Computed values

Geᵢ migration in sinoite (disilicon dinitride oxide) (path: the lowest for long-range travel along one line, charge +2) was studied in DFT-PBEsol (remark: not checked against measurements), where its migration barrier equals 0.69 eV, its migration volume (positive if pressure raises the barrier) equals 3.5 Å³, its slope of the migration barrier with tensile biaxial strain in the (001) plane equals -30 meV/% and its slope of the migration barrier with tensile strain under uniaxial stress along [100] equals 28 meV/%.
Within DFT-r2SCAN, a rhodium vacancy in cubic rhodium aluminide [Pm-3m] (remark: this method missed its lab check on diffusion in compounds) is found to have a migration barrier of 3.57 eV and an activation energy of diffusion, formation plus migration (stoichiometric crystal at 300 °C) of 4.42 eV.
A ruthenium vacancy in cubic ruthenium aluminide [Pm-3m] was studied in DFT-PBEsol (remark: the same calculation in r2SCAN missed its lab check on diffusion in compounds; uses lower magnetic states in which it wasn't relaxed), where its migration barrier equals 2.22 eV and its activation energy of diffusion, formation plus migration (stoichiometric crystal at 300 °C) equals 3.81 eV.
Within DFT-PBEsol, the Si adatom on Mo/Si-terminated A15 Mo3Si(211) (ideal cut, lowest-energy termination) (remark: the same calculation in r2SCAN missed its lab check on pure metals' adatoms; a lower path may exist; this ideal face wouldn't be stable in equilibrium) is found to have a migration barrier (along [01-1]) of 1.56 eV.
Within RPBE, diffusion of the Al vacancy in bulk CsCl-type NiAl (remark: not checked against measurements) is found to have a migration barrier of 1.65 eV.
Within DFT-HSE06, diffusion of the pair of substitutional As and a vacancy on Si sites along the Σ13 (510)[001] symmetric tilt grain boundary in diamond-cubic Si (charge 0) (remark: not checked against measurements; a lower path may exist) is found to have a migration barrier (along [1-50]) of 2.68 eV, a migration barrier in the easiest direction minus the bulk's of 1.51 eV and a migration barrier in the easiest direction minus the bulk's, plus the segregation energy of 0.07 eV.
the Si adatom on Si-terminated C49 TiSi2(110) (top atoms shifted to the lowest form found in the cut's own cell) was studied in DFT-PBEsol (remark: the same calculation in r2SCAN missed its lab check on pure metals' adatoms; its lowest form is 2 × Si vacancy plus 3 × Si adatom; a lower path may exist; a lower form of the defect may exist; may not be converged with the cell's size; uses lower magnetic states in which it wasn't relaxed; another, rearranged cut of this plane is lower; this form of the face wouldn't be stable in equilibrium), where its migration barrier (across [001]) equals 2.58 eV, its migration barrier counted from the lowest metastable state on its path (across [001]) equals 2.19 eV and its saddle-point energy relative to the unreconstructed defect (across [001]) equals 1.83 eV.
Cuᵢ migration in trigonal ditungsten carbide [P-31m] was studied in HSE06 on r2SCAN geometries (remark: not checked against measurements; a hybrid on so coarse a k-mesh is unreliable in a metal), where its migration barrier (within the (001) plane) equals 1.75 eV.
Within RPBE on r2SCAN geometries, Ta migration by the vacancy mechanism in Mo2N [I41/amd] (on Mo's site, paired with a vacancy of Mo) (remark: not checked against measurements; the host's order may not be its lowest; the perfect host can distort, which makes this less sure; the ideal crystal is unstable in this method; a lower path may be missing; activation energies built on it missed their lab check) is found to have a migration barrier (along [100]) of 2.52 eV and a top of the highest hop in which the guest moves (above the lowest guest-vacancy pair) of 2.02 eV.
Vacancy-assisted diffusion of substitutional platinum on aluminum sites in cubic aluminum [Fm-3m] (path: the lowest for long-range travel) was studied in DFT-r2SCAN, where its migration barrier equals 1.15 eV.
Within PBEsol on r2SCAN geometries, Ru migration by the vacancy mechanism in MoC [P-6m2] (on C's site, paired with a vacancy of C) (remark: not checked against measurements; an upper bound; activation energies built on it missed their lab check) is found to have a migration barrier (within the (001) plane) of 2.98 eV, a upper bound on the migration barrier (in all three dimensions) of 4.60 eV and a top of the highest hop in which the guest moves (above the lowest guest-vacancy pair) of 1.09 eV.
Within DFT-r2SCAN, B migration by the interstitial mechanism in α-quartz SiO2 [P3221] (path: the lowest for long-range travel along one line, charge +3) (remark: not checked against measurements) is found to have a migration barrier of 0.77 eV.
diffusion of the Co self-interstitial in bulk B20 CoSi was studied in DFT-r2SCAN (remark: this method missed its lab check; not relaxed in its magnetic state), where its migration barrier equals 1.40 eV.
Within RPBE, the Nb adatom on Al-terminated D022 Al3Nb(101) (ideal cut, lowest-energy termination) (remark: the same calculation in r2SCAN missed its lab check on pure metals' adatoms; its lowest form is Nb on Al's site plus Al adatom; a lower path may exist; this ideal face wouldn't be stable in equilibrium) is found to have a migration barrier (across [010]) of 2.11 eV, an activation energy of diffusion, formation plus migration (across [010], stoichiometric crystal at 300 °C) of 2.79 eV and a saddle-point energy relative to the unreconstructed defect (across [010]) of 1.22 eV.
Nickel diffusing by the vacancy mechanism in hexagonal tungsten carbide [P-6m2] (on W's site, paired with a vacancy of W) was studied in RPBE on r2SCAN geometries (remark: not checked against measurements; activation energies built on it missed their lab check), where its migration barrier (within the (001) plane) equals 3.32 eV, its upper bound on the migration barrier (in all three dimensions) equals 4.05 eV and its top of the highest hop in which the guest moves (above the lowest guest-vacancy pair) equals 2.06 eV.
atomic Si(ads) on the Si/Ta-terminated (101) plane of CuAl₂-type Ta₂Si (ideal cut, lowest-energy termination) was studied in RPBE (remark: the same calculation in r2SCAN missed its lab check on pure metals' adatoms; this ideal face wouldn't be stable in equilibrium; the path runs obliquely to this direction), where its migration barrier (along [-1-11]) equals 2.05 eV and its migration barrier (across [-1-11]) equals 2.05 eV.
Within RPBE, V_Rh-V_Si divacancy in orthorhombic rhodium silicide [Pnma] (remark: the same calculation in r2SCAN missed its lab check on diffusion in compounds; a lower path may exist) is found to have a migration barrier (along a) of 1.42 eV, an activation energy of diffusion, formation plus migration (along a, stoichiometric crystal at 300 °C) of 4.51 eV, a migration barrier (along b) of 1.37 eV, an activation energy of diffusion, formation plus migration (along b, stoichiometric crystal at 300 °C) of 4.46 eV, a migration barrier counted from the lowest metastable state on its path (along b) of 1.14 eV and a migration barrier (along c) of 1.94 eV.
Na migration by the interstitial mechanism in rhombohedral LaAlO3 [R-3c] (path: the lowest for long-range travel, charge +1) was studied in DFT-r2SCAN (remark: not checked against measurements), where its migration barrier equals 1.21 eV.
Within DFT-r2SCAN, Mo migration by the vacancy mechanism in TiN [Fm-3m] (on Ti's site, paired with a vacancy of Ti) (remark: not checked against measurements; activation energies built on it missed their lab check) is found to have a migration barrier (in all three dimensions) of 4.23 eV and a top of the highest hop in which the guest moves (above the lowest guest-vacancy pair) of 4.23 eV.
Within DFT-PBEsol, vacancy-assisted diffusion of substitutional fluorine on oxygen sites in A-lanthanum oxide (path: the lowest for long-range travel within one plane, charge +3) (remark: the pair may not be bound; not checked against measurements) is found to have a migration barrier of 0.66 eV.
Sᵢ migration in polar orthorhombic hafnium oxide [Pca2₁] (path: the lowest for long-range travel along one line, charge -2) was studied in DFT-r2SCAN (remark: not checked against measurements), where its migration barrier equals 1.04 eV.
Manganese diffusing by the vacancy mechanism in tetragonal copper dialuminide [I4/mcm] (on Al's site, paired with a vacancy of Al) was studied in PBEsol on r2SCAN geometries (remark: not checked against measurements; an upper bound; activation energies built on it missed their lab check), where its migration barrier (within the (110) plane) equals 0.82 eV, its upper bound on the migration barrier (in all three dimensions) equals 1.53 eV and its top of the highest hop in which the guest moves (above the lowest guest-vacancy pair) equals 0.82 eV.
Within optB86b-vdW on r2SCAN geometries, Ruᵢ migration in hexagonal Ti₂AlN [P6₃/mmc] (remark: not checked against measurements) is found to have a migration barrier (within the (001) plane) of 0.40 eV, a upper bound on the migration barrier (in all three dimensions) of 7.03 eV and a solution energy at the highest saddle (against bulk Ru) of 2.01 eV.
Molybdenum diffusing by the vacancy mechanism in hexagonal niobium nitride [P-6m2] (on Nb's site, paired with a vacancy of Nb) was studied in RPBE on r2SCAN geometries (remark: not checked against measurements; activation energies built on it missed their lab check), where its migration barrier (along [001]) equals 3.10 eV, its upper bound on the migration barrier (in all three dimensions) equals 3.29 eV and its top of the highest hop in which the guest moves (above the lowest guest-vacancy pair) equals 1.54 eV.